First-principles data

Gallium at the tin position in rhombohedral ordered Sn0.125Ge0.875 in R3m (site fraction 1/4) was studied in PBEsol, where its unit cell dimension a equals 4.069 angstrom, its c equals 40.12 angstrom, its ⟨dNN⟩ (dopant site, 4-fold coordination) equals 2.441 angstrom and its relative change in volume per atom equals -1.629 %.
tetragonal IrAl2 in P4/mmm was studied in PBE, where its unit cell dimension a equals 4.286 angstrom and its c equals 2.815 angstrom.
Within PBE, trigonal ordered Si0.5Ge0.5 in P3m1 is found to have a unit cell dimension a of 7.945 angstrom and a c of 9.702 angstrom.
Iron at the molybdenum position in hexagonal ordered W0.5Mo0.5Te2 in P-6m2 (site fraction 1/4) was studied in r²SCAN+rVV10, where its unit cell dimension a equals 3.557 angstrom, its c equals 14.16 angstrom, its ⟨dNN⟩ (dopant site, 6-fold coordination) equals 2.673 angstrom and its relative change in volume per atom equals 0.147 %.
Within r2SCAN, tin at the scandium position (site 2 of 2) in monoclinic Sc4YN5 in C2/m (site fraction 1/12) is found to have a unit cell dimension a of 10.78 angstrom, a cell length b of 3.247 angstrom, a c of 7.967 angstrom, a ⟨dNN⟩ (dopant site, 6-fold coordination) of 2.270 angstrom and a relative change in volume per atom of -0.007 %.
A substitutional cobalt impurity in alpha-iron (site fraction 1/32) was studied in PBEsol, where its unit cell dimension a equals 2.790 angstrom, its ⟨dNN⟩ (dopant site, 8-fold coordination) equals 2.415 angstrom and its relative change in volume per atom equals 0.273 %.
Phosphorus at the silicon position (site 7 of 13) in monoclinic ordered Ge0.1875Si0.8125 in Cm (doped with 3.85% phosphorus) was studied in PBEsol, where its unit cell dimension a equals 25.20 angstrom, its cell length b equals 3.880 angstrom, its c equals 6.716 angstrom, its ⟨dNN⟩ (dopant site, 4-fold coordination) equals 2.351 angstrom and its relative change in volume per atom equals -0.779 %.
Phosphorus at the arsenic position in tetragonal niobium arsenide in I4_1md (site fraction 1/18) was studied in r2SCAN, where its unit cell dimension a equals 3.452 angstrom, its ⟨dNN⟩ (dopant site, 6-fold coordination) equals 2.576 angstrom and its relative change in volume per atom equals -0.520 %.
Within PBE, trigonal Hg3Ca3As2P in P3 is found to have a unit cell dimension a of 7.728 angstrom and a c of 4.241 angstrom.
Within PBE+D3(BJ), tetradymite-type Sb2SeTe2 in R-3m is found to have a unit cell dimension a of 4.192 angstrom, a c of 29.23 angstrom, a calculated density of 6.471 g/cm³, a mean nearest-neighbour distance of 2.988 angstrom and a mean interlayer distance of 9.742 angstrom. In the lab, it shows a = 4.188, c = 29.937 Å (tetradymite type).
Within LDA, monoclinic ordered GaAs0.8Sb0.2 in Cm is found to have a unit cell dimension a of 6.999 angstrom, a cell length b of 4.047 angstrom and a c of 16.70 angstrom.
Within PBE+D3(BJ), rhombohedral ZrHf2Se6 in R-3 is found to have a unit cell dimension a of 6.449 angstrom, a c of 18.21 angstrom, a calculated density of 7.001 g/cm³, a mean nearest-neighbour distance of 2.671 angstrom and a mean interlayer distance of 6.071 angstrom.